KNa$_2$GaO$_3$ [Pnma] by r2SCAN -> bulk over shear modulus 1.69, longitudinal sound speed 5.82 km/s, transverse sound speed 3.35 km/s, mean sound speed 3.72 km/s, Debye temperature 455 K, minimum lattice thermal conductivity 1.2 W/(m K)
Na$_3$LiH$_4$ [Cmmm] by HSE06 -> calculated band gap 4.72 eV
Ni2Ir2Cu [P-1] by r2SCAN -> plasma frequency 2.34 eV, rms Fermi velocity 1.64 ×10⁵ m/s, resistivity times mean free path 16.6 ×10⁻¹⁶ Ω m², lowest plasma frequency 2.02 eV, highest plasma frequency 2.78 eV, resistivity times mean free path along best axis 12.4 ×10⁻¹⁶ Ω m²
CaMgSn [P4/nmm] by r2SCAN -> elastic constant (C11) 96.1 GPa, elastic constant (C12) 7.9 GPa, elastic constant (C13) 25.0 GPa, elastic constant (C33) 79.8 GPa, elastic constant (C44) 31.7 GPa, elastic constant (C66) 28.0 GPa
BaPdPt$_2$In$_4$ [R$\bar{3}$m] by r2SCAN -> volume 23.4 Å³/atom
Mg3PN [Pnma] by r2SCAN shifted to the HSE06 gap -> refractive index at long wavelengths 2.72, electronic permittivity 7.37, refractive index at 589 nm 2.97, birefringence at long wavelengths 0.016, birefringence at 589 nm 0.022, onset of direct absorption at 1 per μm 2.52 eV
C$_{15}$H$_{16}$AlN$_3$O [P$\bar{1}$] by r2SCAN+rVV10 -> nearest neighbours (H–C) 1.08 Å, nearest neighbours (N–N) 1.32 Å, nearest neighbours (C–O) 1.34 Å, nearest neighbours (N–C) 1.35 Å, nearest neighbours (C–C) 1.37 Å, nearest neighbours (Al–O) 1.84 Å
Ni$_2$TiO$_4$ [Fd$\bar{3}$m] by r2SCAN+U shifted to the HSE06 gap -> onset of direct absorption at 10 per μm 5.15 eV, direct absorption at 589 nm 0.00 per μm, efficiency of an ideal solar cell 0.5 μm thick by direct absorption 0.0 %
MgInGaSn [F-43m] by r2SCAN -> states at Fermi level with spin-orbit coupling 0.29 per eV per atom
HfPdGa$_2$ [Cmcm] by r2SCAN -> permittivity at 633 nm (ε1) 2.1, permittivity at 633 nm (ε2) 23
ScZrPTe [R3m] by r2SCAN -> interband ε2 (0.5 eV) 67, interband ε2 (0.75 eV) 37, interband ε2 (1 eV) 27, interband ε2 (1.25 eV) 21, interband ε2 (1.5 eV) 17, interband ε2 (2 eV) 9.7
PrOI [P4/nmm] by r2SCAN+rVV10 -> electron effective mass 1.20 m_e